Computed values

r2SCAN+rVV10 with HSE06 band edges run on LuVO₄(110) [I4₁/amd]/YVO₄(110) [I4₁/amd] heterointerface, lattice match 2 finished: valence band offset (LuVO₄ relative to YVO₄) = 0.233 eV, conduction band offset (LuVO₄ relative to YVO₄) = 0.200 eV
r2SCAN+rVV10 run on Fe(110)/TiN(110) (rock salt type) finished: separation work = 3.73 J/m², adhesion energy W_ad (capped at twice the metal's surface energy) = 3.73 J/m², contact angle = 71.7 degrees, equilibrium interfacial distance d_0 = 1.96 Å
HSE06 with spin-orbit coupling where it matters, at 300 K run on Sr5Cd3Sb3F7 (space group P4/nmm), carriers: holes finished: HSE06 hole DOS mass = 0.80 m0
r²SCAN run on NdPtAl₃ (space group I4mm) finished: ΔH_f = -0.92 eV atom⁻¹
r2SCAN+rVV10 run on SrF₂(110) [Fm3̄m]/ZnAl₂O₄(110) [Fd3̄m] interface finished: ideal work of separation (W_sep) = 1.08 J/m², shortest distance across the interface = 1.89 Å, interfacial dipole = -1.83 eV
r2SCAN+rVV10 with HSE06 band edges run on Ga₂AsP(100) [P4̄m2] [zincblende (110)]/Ba₃As₂O₈(011̄2) [R3̄m] heterointerface finished: valence band offset (Ga₂AsP relative to Ba₃As₂O₈) = 3.77 eV, conduction band offset (Ga₂AsP relative to Ba₃As₂O₈) = -0.739 eV
r2SCAN+rVV10 run on HfSiS(001) [P4/nmm]/BaS(100) [Fm3̄m] interface finished: shortest distance across the interface = 3.30 Å, interfacial dipole = 0.572 eV
r2SCAN+rVV10 with HSE06 band edges run on MoSeS on WS2 (remark: this method failed a lab check: barrier for holes) finished: valence band offset (WS₂ relative to MoSeS) = 0.447 eV
r2SCAN+rVV10 run on LaScO₃(100) [Pnma]/BaTiO₃(010) [Amm2] interface finished: ideal work of separation (W_sep) = 2.75 J/m², shortest distance across the interface = 2.02 Å, interfacial dipole = -0.0412 eV
r2SCAN+rVV10 run on PtSe₂(0001) [P3̄m1]/Li₂Se(111) [Fm3̄m] interface, lattice match 2 finished: shortest distance across the interface = 2.90 Å, interfacial dipole = 0.465 eV
r2SCAN+rVV10 with HSE06 band edges run on MgI₂(0001) [P3̄m1]/MoS₂(0001) [R3m] heterointerface finished: valence band offset (MgI₂ relative to MoS₂) = -1.08 eV, conduction band offset (MgI₂ relative to MoS₂) = 1.65 eV
r2SCAN+rVV10 run on F-43m ZnS(110) on P-43m Cu3NbS4(110) finished: shortest distance across the interface = 2.19 Å
r2SCAN+rVV10 with HSE06 band edges run on PbI₂(0001) [P6₃mc]/KSmS₂(101̄4) [R3̄m] heterointerface (remark: 4f levels left out) finished: valence band offset (PbI₂ relative to KSmS₂) = -1.12 eV, conduction band offset (PbI₂ relative to KSmS₂) = -2.02 eV
r²SCAN run on TiTa3C2 (space group P21/c) (remark: with spin-orbit coupling) finished: ΔE vs. competing phases = 32 meV atom⁻¹
r2SCAN+rVV10 run on Ti₈C₅(011̄2) [R3̄m]/NaBr(100) [Fm3̄m] interface finished: shortest distance across the interface = 2.67 Å, interfacial dipole = 1.65 eV
r2SCAN+rVV10 run on GaPO₄(0001) [P3₁21]/SiO₂(101) [I4̄2d] interface finished: shortest distance across the interface = 1.65 Å
r2SCAN+rVV10 run on LiCl(100) [Fm3̄m]/Zr₃GeO₈(001) [I4̄2m] interface finished: ideal work of separation (W_sep) = 1.04 J/m², shortest distance across the interface = 1.92 Å, interfacial dipole = -0.662 eV
r2SCAN+rVV10 run on TaO₂(100) [P4₂/mnm]/AlSb(111)A [F4̄3m] interface, lattice match 2 (remark: this method failed a lab check: work of separation) finished: ideal work of separation (W_sep) = 1.41 J/m²
r²SCAN run on W₃Mn₂Al (space group P3̄m1) finished: largest atomic magnetic moment = 3.08 Bohr magnetons, magnetisation μ_0M = 0.64 T, magnitude of the spin polarisation P at the Fermi energy = 33 %, energy of the lowest non-ferromagnetic order relative to the ferromagnetic state = 88 meV per magnetic atom
r2SCAN+rVV10 run on Ti(0001) [P6₃/mmc]/LiOH(001) [P4/nmm] interface (remark: this method failed a lab check: work of separation) finished: ideal work of separation (W_sep) = 2.31 J/m²
r²SCAN run on NbV₂W₇ (space group P2/m) finished: ΔH_f = -0.06 eV atom⁻¹
a dielectric-dependent hybrid + spin-orbit coupling run on interface of β-(InₓGa₁₋ₓ)₂O₃ (x = 0.125) with β-(AlₓGa₁₋ₓ)₂O₃ (x = 0.625) on β-Al₀.₅Ga₁.₅O₃(010) finished: conduction band offset (β-Al₁.₂₅Ga₀.₇₅O₃ relative to β-In₀.₂₅Ga₁.₇₅O₃) = 1.59 eV, calculated band gap E_g of β-In₀.₂₅Ga₁.₇₅O₃ = 4.89 eV, calculated band gap E_g of β-Al₁.₂₅Ga₀.₇₅O₃ = 6.53 eV
r2SCAN+rVV10 with HSE06 band edges run on LiF(100) [Fm3̄m]/ZrOS(110) [P2₁3] heterointerface finished: valence band offset (LiF relative to ZrOS) = -4.06 eV, conduction band offset (LiF relative to ZrOS) = 4.31 eV
r²SCAN run on WC-type ZrTe(112̄0) slab finished: surface formation energy = 1.10 J/m²
r²SCAN run on Zr₃P(001) slab (space group Cmcm) finished: surface formation energy = 1.90 J/m²
r2SCAN+rVV10 with HSE06 band edges run on CdO(100) [Fm3̄m]/TiO₂(100) [P4₂/mnm] heterointerface finished: valence band offset (CdO relative to TiO₂) = 1.00 eV, conduction band offset (CdO relative to TiO₂) = -1.49 eV
r²SCAN run on Er2MgIr3 (space group P4/mmm), (111) surface finished: surface formation energy = 1.90 J/m²
r2SCAN+rVV10 with HSE06 band edges run on SrAl₄O₇(100) [C2/c]/InSe(0001) [P6₃/mmc] heterointerface finished: valence band offset (SrAl₄O₇ relative to InSe) = -0.784 eV, conduction band offset (SrAl₄O₇ relative to InSe) = 3.69 eV
r²SCAN run on amorphous Zr1O1.22N0.52 on 4H-SiC (remark: a learned potential made the glass) finished: gate dielectric density = 5.44 g/cc, high-frequency dielectric constant of the insulator = 5.66
r2SCAN+rVV10 run on Mo(110)/Nb₂O₅(100) (B-type pentoxide type) (remark: this method failed a lab check: a work of adhesion's change between two substrates) finished: separation work = 2.13 J/m², adhesion energy W_ad (capped at twice the metal's surface energy) = 2.13 J/m², contact angle = 112 degrees
r2SCAN+rVV10 with HSE06 band edges run on MgWO₄(110) [P2/c]/HfO₂(100) [P4₂/nmc] heterointerface finished: valence band offset (MgWO₄ relative to HfO₂) = -0.584 eV, conduction band offset (MgWO₄ relative to HfO₂) = -2.07 eV
r²SCAN run on CsSc4Zr8N15 (space group C2/m) finished: negative of the reaction energy with solid Cu = 0.00 eV per Cu atom, weight gain in the first step of copper uptake = 0.0 %